Simulation summary

We ran r2SCAN+rVV10 on the band of the O-H stretch of hydrogen-bonded OH bonded to Si (the higher in wavenumber of 2 such; one mode per cell) at the reacting site before the step O-Hf(C5H5)(NMe2)2* → O-HfH(C5H5)(NMe2)* + MeN=CH2 (earlier: HfCp(NMe2)3 binds at O-H and loses NMe2 as HNMe2) on α-cristobalite SiO2(101) surface with 4.9 single silanol groups per nm² (1.6 nm² surface cell) (remark: such values missed their lab check in r2SCAN+rVV10) and found that its harmonic frequency is 3538 cm⁻¹ and its harmonic frequency of the deuterated isotopologue (D replacing H) is 2578 cm⁻¹.
When the N-O pair (N_{Si}–O_{i}) in diamond cubic Si (charge 0, C1 symmetry, local vibrational mode: the 2nd highest of 4) is calculated with RPBE at r2SCAN's lattice, the harmonic vibrational frequency (64-site supercell, single k-point) is 729 cm⁻¹.